Simulation summary

* gamma-TiAl (P4/mmm): PBE (remark: doubtful: the cell and its end members may not have kept one structure) energy of mixing from Al and Ti in the Fm-3m structure -441.7 meV/atom